According to r2SCAN+SOC, Ti2Au2In3Ga (Fmmm) has an energy of formation of -0.30 eV/atom.

According to PBEsol+DMFT, rhombohedral NiAu2In4 (No. 166) (on the lattice of PdAu2In4) has a largest lasting moment of a d shell in the paramagnet of 0.060 μB, a largest instantaneous moment of a d shell of 0.971 μB and a mass enhancement of the quasiparticles of 1.100.

At the DFT (PBEsol) level, tetragonal Al2CS (No. 115) shows a mean electron mass of 0.26 m_e.

At the DFT (r2SCAN) level, tetragonal SrRhSi (No. 129) (on the lattice of SrCoSi) shows a calculated band gap of 0.00 eV.

At the r2SCAN+SOC level, trigonal Hf2NbC3 (No. 164) (-0.8% uniaxial strain along [0001]) shows a volume of 12.0 Å³/atom.

According to DFT (LDA), rhombohedral MgSn4Se5 (No. 166) has a volume of 24.8 Å³/atom.

At the rVV10 level, monoclinic HfSnSe3S (No. 8) (remark: doubtful) shows a mean electron mass of 0.53 m_e.

According to DFT (r2SCAN), hexagonal LiBeP (No. 194) has a density of states within about 0.2 eV of the Fermi level of 0.046 states/eV per atom.

At the DFT (r2SCAN) level, rhombohedral Te3Se5O18 (No. 146) (remark: doubtful: it includes the strain energy of another functional's geometry) shows an energy of mixing from Te4O9 and Se4O9 in the R-3 structure of 50.33 meV/atom.

At the DFT (PBEsol) level, tetragonal TiNbCN (No. 119) shows a bulk modulus of 308 GPa.

According to hybrid DFT (HSE06), trigonal In2Ga2NSb3 (No. 156) (+2.4% shear strain between [11-20] and [0001]) has a calculated band gap of 0.00 eV.

According to hybrid DFT (HSE06), orthorhombic Pb2CuS3 (No. 71) has a calculated band gap of 0.00 eV.

According to DFT (r2SCAN), trigonal Al4NP2Sb (No. 156) (on the lattice of Ga4NP2Sb) has a mean distance to the nearest neighbour of 2.238 Å and a mean distance from the Al site to its first shell of neighbours of 2.330 Å.

At the DFT (LDA) level, ZrTi2CuO (I4/mcm) shows a density of states within about 0.2 eV of the Fermi level of 0.892 states/eV per atom.

According to hybrid DFT (HSE06), tetragonal BaMg2Cu2 (No. 139) (+1.5% uniaxial strain along [001]) (remark: without LO-TO splitting) has a top optical phonon of 225 cm-1.

According to SCAN, Ta2MoWN4 (Amm2) (remark: doubtful: it includes the strain energy of another functional's geometry) has an energy of mixing from Mo3WN4 and Ta3WN4 in the P-6m2 structure of -1.657 meV/atom.

At the LDA+SOC level, cubic MnAlTe (No. 216) (on the lattice of MnRhTe) shows a net moment of 0.92 μB/atom.

At the DFT (PBEsol) level, Ag6Ga (C2/m) shows a density of states within about 0.2 eV of the Fermi level of 0.281 states/eV per atom, a shear modulus (Hill average) of 29.13 GPa, a Young's modulus (Hill average) of 80.57 GPa, a Poisson's ratio (Hill average) of 0.383, a longitudinal speed of sound in a polycrystal of 3.862 km/s and a transverse speed of sound in a polycrystal of 1.682 km/s.

At the DFT (PBEsol) level, Al2AsSb (R-3m) shows a bulk modulus of 77 GPa.

At the PET-OMat-S (machine-learned potential) level, tetragonal MnOsAl (No. 129) (-1% uniaxial strain along [100]) (remark: without LO-TO splitting) shows a top optical phonon of 362 cm-1.

According to SG4, hexagonal La2Ni2GeSi (No. 187) has a volume of 20.2 Å³/atom.

At the BEEF-vdW level, orthorhombic HfTiNbGa (No. 35) shows a calculated band gap of 0.00 eV.

According to PBEsol+SOC, CuNbVO6 (P1) has a net moment of 0.11 μB/atom.

According to rMS-RPBEl, tetragonal LuCoPO (No. 129) has a net moment of 0.12 μB/atom.

At the WC level, hexagonal CoB (No. 194) shows a density of states within about 0.2 eV of the Fermi level of 0.195 states/eV per atom and a mean Fermi velocity of 5.340 10⁵ m/s.

According to hybrid DFT (HSE06), tetragonal BaHgSbH (No. 129) (remark: without LO-TO splitting) has a top optical phonon of 716 cm-1.

According to DFT (PBEsol), trigonal Ba3Al2MoO9 (No. 164) has a mean electronic relative permittivity of 5.197, a long-wavelength refractive index (mean over directions) of 2.280 and a birefringence (extraordinary less ordinary index) of -0.003.

At the Hartree-Fock level, Hg5Se2Te3 (I-4m2) shows a calculated band gap of 5.34 eV.

At the DFT (r2SCAN) level, Hf4RhIn (P4/mmm) (-1.2% biaxial strain in the (001) plane) shows a density of states within about 0.2 eV of the Fermi level of 0.598 states/eV per atom, an energy relative to the unstrained cell of 2.134 meV/atom and a mean in-plane stress, positive in tension of -1.396 GPa.

At the r2SCANh level, tetragonal ordered Mg0.5Zn0.5O (No. 123) (-1% uniaxial strain along [110]) shows a calculated band gap of 3.27 eV. In experiments on Mg0.5Zn0.5O (alloy), the band gap is 4.5 eV (film).

At the DFT (LDA) level, cubic NaLiAgAs (No. 216) shows a volume of 16.5 Å³/atom.

According to hybrid DFT (HSE06), hexagonal CuAl2Si (No. 194) has an energy of formation of 0.22 eV/atom.